Simulation summary

crystal	space group	case	theory	remark	result
Ag5 Ni1 Sn2	Pm	ε_biax = +0.5% in the (100) plane	SevenNet-0 (machine-learned potential)	-	elastic strain energy 0.140 meV per atom; mean in-plane stress (negative in compression) 0.233 GPa
Ag1 Br4 Cu3	P-43m	ε_biax = +2% in the (001) plane	CHGNet 0.3.0+D3(BJ) (machine-learned potential)	-	elastic strain energy 0.072 meV per atom; mean in-plane stress (negative in compression) 0.017 GPa
ordered Na0.5Li0.5MgF3	Amm2	ε_biax = +2% in the (100) plane	PET-OMat-S (machine-learned potential)	-	elastic strain energy 3.112 meV per atom; mean in-plane stress (negative in compression) 2.139 GPa
ordered Cd0.5Hg0.5S	R3m	ε_biax = -2.4% in the (0001) plane	Stillinger-Weber (force field)	-	elastic strain energy 11.70 meV per atom; mean in-plane stress (negative in compression) -3.225 GPa
T′-Nd2CuO4	I4/mmm	+3.6% shear strain between [100] and [001]	SevenNet-0 (machine-learned potential)	-	elastic strain energy 1.896 meV per atom; shearing stress (τ) 1.218 GPa
Nb1 O4 Ru1	Cmmm	-0.8% axial strain in the [100] direction	MACE-MPA-0 (machine-learned potential)	-	elastic strain energy 0.642 meV per atom; stress along the uniaxial loading direction (positive for tension) -2.195 GPa
Ge3 Hf1 O8	Immm	-1.5% axial strain in the [010] direction	PET-MAD-S 1.6 (machine-learned potential)	-	elastic strain energy 2.649 meV per atom; stress along the uniaxial loading direction (positive for tension) -5.724 GPa
alpha-quartz SiO2	P3221	+1.2% biaxial strain in the (0001) plane	DFT (r2SCAN)	-	elastic strain energy 0.585 meV per atom; mean in-plane stress (negative in compression) 1.012 GPa
O4 Pb1 Sn3	-	free-standing 2D crystal, uniaxial ε = +2.4% along the shortest lattice translation	PET-OMat-S+D3(BJ) (machine-learned potential)	-	elastic strain energy 0.804 meV per atom; uniaxial membrane stress (negative in compression) 0.294 N/m
BiNbTe4	Imma	+0.5% biaxial strain in the (010) plane	PET-OMAD-S (machine-learned potential)	-	elastic strain energy 0.050 meV per atom; mean in-plane stress (negative in compression) 0.049 GPa
ordered In0.25Ga0.75Se0.25S0.75	P3m1	ε_biax = +1.6% in the (0001) plane	DFT (LDA)	-	elastic strain energy 4.306 meV per atom; mean in-plane stress (negative in compression) 1.902 GPa
Mn1 S1	Cmc2_1	-2.25% axial strain in the [100] direction	MACE-MPA-0 (machine-learned potential)	-	elastic strain energy 0.889 meV per atom; stress along the uniaxial loading direction (positive for tension) -0.534 GPa
As1 B3 Ga3 N5	Cm	+2.4% strain along [100], no Poisson relaxation	DFT-PBE	-	elastic strain energy 3.496 meV per atom; stress along the uniaxial loading direction (positive for tension) 3.893 GPa
Mg1 O4 Sn1 Zn2	P-42m	+0.8% axial strain in the [001] direction	MACE-MPA-0+D3(BJ) (machine-learned potential)	-	elastic strain energy 0.109 meV per atom; stress along the uniaxial loading direction (positive for tension) 0.327 GPa
ordered Hf0.5Zr0.5TaSi2	Pmm2	ε_biax = +1% in the (001) plane	SevenNet-l3i5 (machine-learned potential)	doubtful: it relaxed to a cell whose proportions differ from the given one's by over 8%	elastic strain energy 1.753 meV per atom; mean in-plane stress (negative in compression) 1.577 GPa
GeSi5N8	Pm	+1% uniaxial strain along [010]	GFN1-xTB (tight binding)	-	elastic strain energy 1.110 meV per atom; stress along the uniaxial loading direction (positive for tension) 3.068 GPa
rocksalt PbSe	-	ε_biax = -1% in the (001) plane	GFN1-xTB (tight binding)	-	elastic strain energy 4.773 meV per atom; mean in-plane stress (negative in compression) -3.012 GPa
TiPdSi2	Pmc21	+2% biaxial strain in the (010) plane	PET-MAD-S 1.6 (machine-learned potential)	-	elastic strain energy 4.909 meV per atom; mean in-plane stress (negative in compression) 2.749 GPa
Co2NiSi6	P-3m1	+2.4% biaxial strain in the (11-20) plane	MACE-MPA-0 (machine-learned potential)	-	elastic strain energy 13.46 meV per atom; mean in-plane stress (negative in compression) 6.408 GPa
GeSi9	R3m	+2% uniaxial strain along [1-100]	SevenNet-0 (machine-learned potential)	-	elastic strain energy 3.024 meV per atom; stress along the uniaxial loading direction (positive for tension) 2.322 GPa
Lu2MnS4 thiospinel	-	+1.5% strain along [110], no Poisson relaxation	PET-OMat-S+D3(BJ) (machine-learned potential)	-	elastic strain energy 1.693 meV per atom; stress along the uniaxial loading direction (positive for tension) 1.619 GPa
ZrTiSi2	P21/m	-0.8% biaxial strain in the (001) plane	MACE-MPA-0 (machine-learned potential)	-	elastic strain energy 1.751 meV per atom; mean in-plane stress (negative in compression) -2.152 GPa
hexagonal K2CO3	-	+3% strain along [0001], no Poisson relaxation	DFT-PBE	-	elastic strain energy 0.805 meV per atom; stress along the uniaxial loading direction (positive for tension) 0.766 GPa
La2Ru6SiGe3	P-6m2	-3.6% biaxial strain in the (0001) plane	DFT-PBEsol	doubtful	elastic strain energy 41.68 meV per atom